Ge2TeSe [Pm], As on Ge's site, site 1b at 0.46 0.5 0.47 / r2SCAN+rVV10 with HSE06 band edges (remark: further charges may be stable) / (1-/1+) CTL above the VBM: 0.17 eV / (1-/1+) CTL below the CBM: 0.03 eV
2H-WSe2 [No. 194], chlorine replacing selenium paired with a missing tungsten atom / HSE06 (remark: at or just beyond a band edge in HSE06) / (0/1+) CTL above the VBM: 0.00 eV / (0/1+) CTL below the CBM: 1.44 eV
CaC2O4 [No. 53], nitrogen replacing oxygen, site 8i at 0.18 0.05 0.39 / HSE06 / (0/1+) CTL above the VBM: 2.65 eV / (0/1+) CTL below the CBM: 2.28 eV / (1-/0) CTL above the VBM: 3.03 eV / (1-/0) CTL below the CBM: 1.90 eV
GaS [No. 166], missing sulfur atom / HSE06 / (1-/0) CTL above the VBM: 1.62 eV / (1-/0) CTL below the CBM: 0.79 eV / (2-/1-) CTL above the VBM: 1.80 eV / (2-/1-) CTL below the CBM: 0.62 eV
Ga2Te3 [Cc], Si on Ga's site, site 4a at 0.03 0.25 0.5 / HSE06 / (1-/1+) CTL above the VBM: 1.06 eV / (1-/1+) CTL below the CBM: 0.29 eV
BaCu2O2 [I41/amd], Cu vacancy / r2SCAN with HSE06 band edges (remark: further charges may be stable) / (1-/0) CTL above the VBM: 0.52 eV / (1-/0) CTL below the CBM: 2.07 eV
HfO2 [Pca21], Mg on Hf's site next to Mg on Hf's site / r²SCAN (remark: Mg_Hf–Mg_Hf(-4) may not be converged) / (4-/2-) CTL above the VBM: 1.14 eV
Ba5Si2N6 [P212121], Tb on Ba's site, site 4a at 0.17 0.74 0.23 / HSE06 (remark: further charges may be stable; 4f levels left out) / (0/1+) CTL above the VBM: 2.10 eV / (0/1+) CTL below the CBM: 0.37 eV
half-Heusler YNiSb, selenium replacing antimony / HSE06 / (0/1+) CTL above the VBM: 0.41 eV / (0/1+) CTL below the CBM: 0.03 eV
In7GaP8 [F-43m], Mg on Ga's site / HSE06 / (1-/0) CTL above the VBM: 0.05 eV / (1-/0) CTL below the CBM: 1.36 eV
AgCu2TaSe4 [No. 111], missing selenium atom / r2SCAN+rVV10 with HSE06 band edges / (0/1+) CTL above the VBM: 0.05 eV / (0/1+) CTL below the CBM: 2.26 eV / (1-/0) CTL above the VBM: 1.88 eV / (1-/0) CTL below the CBM: 0.43 eV
Na3AsS3 [No. 198], nitrogen replacing sulfur / r2SCAN with HSE06 band edges / (1+/2+) CTL above the VBM: 0.25 eV / (1+/2+) CTL below the CBM: 3.19 eV / (1-/0) CTL above the VBM: 1.83 eV / (1-/0) CTL below the CBM: 1.61 eV
Cd3SiO5 [No. 129], fluorine replacing oxygen, site 2c at 0.25 0.25 0.89 / r2SCAN with HSE06 band edges (remark: further charges may be stable; Its formation energy is below zero at every Fermi level, so either the crystal takes up this defect in bulk, or a competing phase that would limit it isn't listed) / (0/1+) CTL above the VBM: 2.50 eV / (0/1+) CTL below the CBM: 0.02 eV
K4GeSe4 [No. 218], terbium replacing potassium, site 24i at 0.09 0.35 0.87 / r2SCAN+rVV10 with HSE06 band edges (remark: 4f levels left out) / (2-/0) CTL above the VBM: 2.65 eV / (2-/0) CTL below the CBM: 0.58 eV
chalcopyrite ZnSiP2, aluminum replacing zinc / HSE06 / (0/1+) CTL above the VBM: 1.95 eV / (0/1+) CTL below the CBM: 0.04 eV; vs measured: ZnSiP2 (I-42d): defect level below the conduction band = 0.041 eV (for Al, donor, conductivity and Hall effect)
Ba3V2O8 [No. 166], missing oxygen atom, site 6c at 0 0 0.33 / DD-RSH-CAM (remark: further charges may be stable) / (1+/2+) CTL above the VBM: 3.82 eV / (1+/2+) CTL below the CBM: 3.40 eV / (0/1+) CTL above the VBM: 4.79 eV / (0/1+) CTL below the CBM: 2.43 eV
Ba6SnNb4O18 [No. 166], niobium antisite on the tin site / DD-RSH-CAM / (0/1+) CTL above the VBM: 4.49 eV / (0/1+) CTL below the CBM: 1.37 eV / (1-/0) CTL above the VBM: 4.72 eV / (1-/0) CTL below the CBM: 1.14 eV
wurtzite AlN, missing nitrogen atom / HSE06 / (2+/3+) CTL above the VBM: 0.82 eV / (2+/3+) CTL below the CBM: 4.78 eV / (1+/2+) CTL above the VBM: 0.93 eV / (1+/2+) CTL below the CBM: 4.67 eV / (0/1+) CTL above the VBM: 4.24 eV / (0/1+) CTL below the CBM: 1.36 eV
wolframite-type GaTaO4 [P2/c], interstitial Ta / HSE06 / (1-/0) CTL above the VBM: 4.43 eV / (1-/0) CTL below the CBM: 0.75 eV / (2-/1-) CTL above the VBM: 4.95 eV / (2-/1-) CTL below the CBM: 0.23 eV
Sr2GeO4 [Fddd], interstitial O / r2SCAN with HSE06 band edges / (1+/2+) CTL above the VBM: 0.03 eV / (1+/2+) CTL below the CBM: 5.21 eV / (0/1+) CTL above the VBM: 0.99 eV / (0/1+) CTL below the CBM: 4.24 eV / (1-/0) CTL above the VBM: 2.70 eV / (1-/0) CTL below the CBM: 2.54 eV
CaGe2O5 [No. 2], missing oxygen atom, site 2i at 0.07 0.93 0.25 / DD-RSH-CAM (remark: further charges may be stable) / (0/2+) CTL above the VBM: 4.49 eV / (0/2+) CTL below the CBM: 1.87 eV / (2-/0) CTL above the VBM: 5.41 eV / (2-/0) CTL below the CBM: 0.94 eV
ZnBe2Se3 [No. 9], gadolinium replacing zinc / HSE06 (remark: further charges may be stable; 4f levels left out) / (1-/1+) CTL above the VBM: 2.97 eV / (1-/1+) CTL below the CBM: 0.56 eV
TaI2Cl3 [No. 2], missing iodine atom, site 2i at 0.5 0.61 0.35 / HSE06 (remark: further charges may be stable) / (0/1+) CTL above the VBM: 1.50 eV / (0/1+) CTL below the CBM: 0.95 eV / (1-/0) CTL above the VBM: 2.21 eV / (1-/0) CTL below the CBM: 0.24 eV
Sr5Ge2N6 [C2/c], Ge vacancy / r2SCAN with HSE06 band edges / (1-/0) CTL above the VBM: 2.00 eV / (1-/0) CTL below the CBM: 0.50 eV
Aurivillius-phase SrBi2Ta2O9 [Cmc21], Sn on Bi's site / DD-RSH-CAM / (1-/1+) CTL above the VBM: 3.04 eV / (1-/1+) CTL below the CBM: 1.50 eV
La2Ta3O8S2 [No. 58], carbon replacing oxygen, site 4g at 0.13 0.55 0 / HSE06 (remark: further charges may be stable) / (2-/1-) CTL above the VBM: 0.72 eV / (2-/1-) CTL below the CBM: 1.08 eV
Si2ON2 [Cmc21], interstitial O / HSE06 / (2-/0) CTL above the VBM: 2.98 eV / (2-/0) CTL below the CBM: 3.61 eV
chalcopyrite BeGeN2, interstitial hydrogen atom / r2SCAN with HSE06 band edges (remark: further charges may be stable) / (1-/1+) CTL above the VBM: 3.30 eV / (1-/1+) CTL below the CBM: 1.16 eV
CaBi2HfO6 [No. 146], niobium replacing hafnium / HSE06 / (1-/1+) CTL above the VBM: 3.27 eV / (1-/1+) CTL below the CBM: 1.01 eV / (3-/1-) CTL above the VBM: 3.54 eV / (3-/1-) CTL below the CBM: 0.75 eV
alpha-quartz SiO2 [No. 154], hafnium replacing silicon paired with sulfur replacing oxygen / r²SCAN (remark: some electrons of Hf_Si–S_O(-2) may be the host's own; the host may rearrange around Hf_Si–S_O(-2)) / (2-/0) CTL above the VBM: 6.24 eV
MgSn2O5 [No. 63], antimony replacing tin / HSE06 (remark: further charges may be stable) / (0/1+) CTL above the VBM: 3.55 eV / (0/1+) CTL below the CBM: 0.05 eV
Sc2Se3 [No. 12], bromine replacing selenium, site 4i at 0.26 0 0.75 / HSE06 / (0/1+) CTL above the VBM: 1.39 eV / (0/1+) CTL below the CBM: 0.01 eV